RbMgTlF4 in I4mm
functional: PBEsol
hole effective mass (harmonic mean over directions): 1.141 m_0
Voigt–Reuss–Hill shear modulus: 16.62 GPa
aggregate Young's modulus Y (VRH): 44.04 GPa
elastic stiffness coefficient c11: 85.59 GPa
elastic stiffness coefficient c12: 32.26 GPa